Calculated properties

1. AlZnScO4 (R3m), -1.2% uniaxial strain along [0001]: mTASK computed min. direct gap 5.156 eV